## clean a-InGaZnO4 slab, surface O atom (bonded to 3 Zn, and to Al of the adsorbate; 1.6 Å below the adsorbate-free surface's top heavy atom) beside reacted AlEt3 (split into C4H10Al (on O) and C2H5 (on Ga)), surface concentration Γ = 0.86 nm⁻²
PBEsol ΔSCF on r2SCAN+rVV10 geometries results
remark: its lab check passed, but had no case like this; one small patch, and a learned potential made the glass; other products may be lower
oxygen 1s ionisation energy referred to the adsorbate-free surface's vacuum level after calibration against a single measured line: 536.95 eV
XPS chemical shift of O 1s from the substrate component: 0.86 eV